1. BaCuMg in P4/nmm, neutral vacant magnesium site (VMg), 24-atom cell: r2SCAN average outward displacement of the defect's nearest neighbors 0.028 Å, largest displacement of a host atom 0.184 Å